Simulation summary

Within r2SCAN+rVV10, a surface Hf atom (bonded to 6 O, and to O of the adsorbate; 1.8 Å below the adsorbate-free surface's top heavy atom; one of 2 alike) beside reacted tBuCOOH (split into C5H9O2 (on Hf) and H (on O)) on hydroxylated monoclinic HfO₂(-111) surface (2.3 terminal OH/nm², 2.3 bridging OH/nm²) (θ = 0.76 nm⁻²) (remark: other products may be lower) is found to have a shortest Hf-O bond distance of 2.07 angstrom, a maximum bond distance r_max(Hf–O) of 2.26 angstrom and a r(Hf_surf–O_ads) of 2.20 angstrom.